First-principles data

reaction CoCp(CO)2(g) + 2 SiH3CH3(g) → CoSi2(s) + CpH(g) + 2 CO(g) + 3/2 H2(g) + 2 CH4(g) by ωB97M-V with measured sublimation enthalpies and rev-vdW-DF2's formation energy of the solid (remark: this method missed its lab check) -> reaction enthalpy at 298 K -2.19 eV
reaction ScCp2Cl(g) + 5/2 SiH2Cl2(g) → ScSi(s) + 3/2 SiCl4(g) + 2 CpH(g) + 3/2 H2(g) by ωB97M(2) with measured sublimation enthalpies and rev-vdW-DF2's formation energy of the solid (remark: the same calculation in ωB97M-V missed its lab check) -> reaction enthalpy at 298 K 1.79 eV
reaction Ni(acac)2(g) + 1/3 Si3H8(g) → NiSi(s) + 2 Hacac(g) + 1/3 H2(g), Hacac: acetylacetone (enol), acac: acetylacetonate by CCSD(T) with measured sublimation enthalpies and rev-vdW-DF2's formation energy of the solid -> reaction enthalpy at 298 K -1.52 eV
heterogeneous reaction TiI4(gas) + 3 Si2H6(gas) → TiSi2(solid) + SiI4(gas) + 3 H2(gas) + 3 SiH4(gas) by ωB97M(2) with measured sublimation enthalpies and rev-vdW-DF2's formation energy of the solid (remark: the same calculation in ωB97M-V missed its lab check) -> reaction enthalpy at 298 K -1.10 eV
reaction 1/2 [Cu(iPr-amd)]2(g) + 7/6 AlI3(g) → Cu(s) + 7/6 AlI(g) + CH3CH(CH3)NCHCH3(g) + 2/3 CH2CCH2(g) + HCN(g) + 7/3 HI(g), iPr-amd: N,N'-diisopropylacetamidinate by ωB97M-V with measured sublimation enthalpies (remark: this method missed its lab check) -> reaction enthalpy at 298 K 6.87 eV
deposition of solid W from gaseous W(CO)6 and N2O by W(CO)6 + 6 N2O → W + 6 CO2 + 6 N2, with all other species gaseous by ωB97M-V with measured sublimation enthalpies (remark: this method missed its lab check) -> reaction enthalpy at 298 K -20.65 eV
the reaction Ir(CH2CHCH2)3(g) + 3/2 CH3OH(g) → Ir(s) + 3 CH3CHCH2(g) + 3/2 HCHO(g) by ωB97M-V with measured sublimation enthalpies (remark: this method missed its lab check) -> reaction enthalpy at 298 K -0.57 eV
reaction Ru(EtCp)2(g) + 31/3 O3(g) → Ru(s) + 14 CO2(g) + 6 H2(g) + 3 H2O(g) by ωB97M-V with measured sublimation enthalpies (remark: this method missed its lab check) -> reaction enthalpy at 298 K -83.83 eV
reaction NiCp2(g) + HCHO(g) → Ni(s) + 2 CpH(g) + CO(g) by ωB97M-V with measured sublimation enthalpies (remark: this method missed its lab check) -> reaction enthalpy at 298 K -0.75 eV
the reaction Pt(CH3)2(CO)2(g) + HCHO(g) → Pt(s) + 3 CO(g) + 2 CH4(g) by ωB97M-V with measured sublimation enthalpies (remark: this method missed its lab check) -> reaction enthalpy at 298 K -1.80 eV
reaction MoH2Cp2(g) + 4 Si2Cl6(g) → MoSi2(s) + 6 SiCl4(g) + 14/3 C2H2(g) + 2/3 CH4(g) by CCSD(T) with measured sublimation enthalpies and rev-vdW-DF2's formation energy of the solid -> reaction enthalpy at 298 K 5.33 eV
conversion of 2 gaseous AlH(CH3)2 and one gaseous RuO4 into solid RuAl2, 4 gaseous CO and 7 gaseous H2 by CCSD(T) with measured sublimation enthalpies and rev-vdW-DF2's formation energy of the solid -> reaction enthalpy at 298 K -4.69 eV
reaction Rh(CH2CHCH2)3(g) + Al(CH3)3(g) → RhAl(s) + 5/2 CH3CHCH2(g) + 9/4 C2H4(g) by CCSD(T) with measured sublimation enthalpies and rev-vdW-DF2's formation energy of the solid -> reaction enthalpy at 298 K -2.39 eV
reaction Ru(Me-amd)2(CO)2(g) + AlH(CH3)2(g) → RuAl(s) + 3 C2H4(g) + 4 HCN(g) + 2 CO(g) + 9/2 H2(g), Me-amd: N,N'-dimethylacetamidinate by ωB97M-V with measured sublimation enthalpies and rev-vdW-DF2's formation energy of the solid (remark: this method missed its lab check) -> reaction enthalpy at 298 K 6.47 eV
reaction 3/2 Al(C2H5)3(g) + IrCl(CO)3(g) → IrAl(s) + 1/2 Al(C2H5)Cl2(g) + 2 C2H4(g) + 2 C2H6(g) + 3 CO(g) by ωB97M(2) with measured sublimation enthalpies and rev-vdW-DF2's formation energy of the solid (remark: the same calculation in ωB97M-V missed its lab check) -> reaction enthalpy at 298 K -0.85 eV
reaction Co(acac)2(g) + 8 O2(g) → Co(s) + 10 CO2(g) + 7 H2(g), acac: acetylacetonate by ωB97M(2) with measured sublimation enthalpies (remark: the same calculation in ωB97M-V missed its lab check) -> reaction enthalpy at 298 K -32.20 eV